Computed values

CaTb2S4 (I-42d) by HSE (remark: 4f levels left out) -> computed bandgap energy 3.1 eV
In4AsTe3 (I4/mmm) by r2SCAN+rVV10 -> volume 28 Å³/atom
Rh2CaO4 (Pnma) by r2SCAN0 (remark: without LO-TO splitting) -> top zone-centre optical mode 734 1/cm
Bi2ErO4I (P4/mmm) by r2SCAN+rVV10 -> shear modulus of elasticity 46 GPa, elastic modulus (E) 116 GPa